polar Pca2₁ phase of Hf0.5Zr0.5O2 with 12.5 cat.% Ga and compensating vacancies on 3.12% of O sites, (111)-oriented film, ε = +2% (biaxial), one Hf14Zr14Ga4O62 special quasirandom structure, monodomain, x1 along the long cell axis, x3 along P referenced to fluorite; LDA (remark: not checked against measurements; the polar phase is strongly distorted); elastic stiffness constant C11 291 GPa; elastic stiffness constant C22 360 GPa; elastic stiffness constant C33 366 GPa; elastic stiffness constant C23 124 GPa; elastic stiffness constant C13 86 GPa; elastic stiffness constant C12 118 GPa
the reaction CCHCH2CCCHCHC* → CCH2CHC* + CCHCHC* on Ru(0001); RPBE//rev-vdW-DF2 (remark: close to its periodic image, so may depend on the cell's size); Ea from the adsorbed reactant 0.88 eV
Ga2O3 with an amorphous structure, one H2 molecule, at one supercell's bottleneck, ringed by 4 Ga and 4 O atoms and centred 1.56 Å from the nearest atom of the empty host, with a closest H–O contact of 1.94 Å; transition-state theory on r²SCAN+rVV10 (remark: not checked against measurements; a learned potential made the glass; for the intact gas, which may also react with the glass; uncertain by an order of magnitude or more; a real film may be far more permeable); log₁₀[P/(mol m⁻¹ s⁻¹ Pa⁻¹)] (that cell, dilute gas, 25 °C) -46.7; log₁₀[P/(mol m⁻¹ s⁻¹ Pa⁻¹)] (that cell, dilute gas, 200 °C) -34.4; log₁₀[P/(mol m⁻¹ s⁻¹ Pa⁻¹)] (that cell, dilute gas, 400 °C) -28.2
CH2NCHC(CH2)O on Cu(111); r²SCAN+rVV10//rev-vdW-DF2 (remark: the same calculation in rev-vdW-DF2 missed its lab check); E_form using CH4, NH3, H2O and H2 gases as references 6.12 eV
single gas-phase pair of neutral In and Cs atoms, Φ = V/VC, with VC the bare-nucleus Coulomb repulsion, lowest electronic state found; scalar-relativistic r²SCAN (remark: not checked against measurements); screening function at an interatomic distance of 0.8 Å 0.0157; screening function at an interatomic distance of 0.9 Å 0.0112; screening function at an interatomic distance of 1 Å 0.00795; screening function at an interatomic distance of 1.1 Å 0.00568; screening function at an interatomic distance of 1.2 Å 0.00413; screening function at an interatomic distance of 1.3 Å 0.00306
α-cristobalite SiO2(101) slab terminated by 4.9 single Si–OH groups per nm² of surface, etch step (*O)3Si(NH2) + HCl(g) → (*O)3SiCl + NH3(g) (HCl replacing NH2), 1.63 nm² surface cell; RPBE//r²SCAN+rVV10 (remark: not checked against measurements); energy of the separated products relative to the separated reactants -0.26 eV; E(adsorbed products) − E(separated reactants) -0.17 eV; desorption energy of the gas-phase product -0.10 eV
Ti(CH3NCH2)(N(CH3)2)2Cp adsorbed on Al-terminated γ-TiAl(110); rev-vdW-DF2 (remark: this method missed its lab check); reaction energy to form it from solid titanium and gaseous CH4, NH3 and H2 8.68 eV
monoclinic HfO2(001) after amination, with bridge-bonded NH2 at 3.8 nm⁻² and bridge-bonded OH at 3.8 nm⁻², surface Hf atom (bonded to 5 O and N; 1.3 Å below the surface's top heavy atom; one of 4 alike); r²SCAN on r²SCAN+rVV10 geometries (remark: the surface is metastable, as it has a lower form); ground-state partial charge on Hf from Bader analysis 2.57 e; Bader charge on Hf in the core-hole state, including the charge of the hole 2.71 e
monoclinic (P21/c) ZrO2 with Sr on 6.25% of the cation sites and compensating vacancies on 3.12% of the O sites, with the dopants filling adjacent cation planes in turn, normal to the polar phase's b axis, stress-free, Zr30Sr2O62 cell; r²SCAN+rVV10; crystallographic density 5.723 g/cc; effective phonon frequency of the polar modes 334 cm^-1
intermediate in the gas-phase ligand-exchange reaction NbBr5 + AlI3 → NbBr4I + AlBrI2, singlet, both breaking and forming bonds present; ωB97X-D3(BJ); scissile Nb–Br bond distance 2.74 Å; Mayer bond order for the niobium–bromine bond that undergoes cleavage in the reaction 0.61; scissile Al–I bond distance 2.57 Å; Mayer bond order for the aluminum–iodine bond that undergoes cleavage in the reaction 0.73; separation of the niobium and iodine atoms between which the reaction forms a bond 2.89 Å; Mayer bond order of the new Nb–I bond made by the reaction 0.74
a-InGaZnO (In:Ga:Zn = 2:1:2), O atom (neighbours Ga at 1.91 Å (which has 5 O), Zn at 1.94 Å (4 O), In at 2.07 Å (6 O)), pristine, quenched model 1, 1 eV broadening, energies calibrated against the measured ZnO peak; r²SCAN with half a core hole (remark: not checked against measurements; a learned potential made the glass); maximum cross-section σ_max of the 1st of 3 O K-edge absorption peaks 1.09 Mb; O K-edge XAS peak cross-section (peak 2 of 3) 0.79 Mb; oxygen K-edge X-ray absorption cross section at peak 3 of 3 0.66 Mb
SiH3I_ads → SiH2I_ads + H_ads step on the Ru/Si-terminated surface of CsCl-type RuSi(110); harmonic transition-state theory on optB88-vdW//rev-vdW-DF2 (remark: the same calculation in rev-vdW-DF2 missed its lab check on barriers; a pose with a barely broken bond is lower; it probably has a faster way to split); log10 kf(200 °C) in s⁻¹ 10.6; log10 kf(300 °C) in s⁻¹ 11.1; log10 kf(400 °C) in s⁻¹ 11.5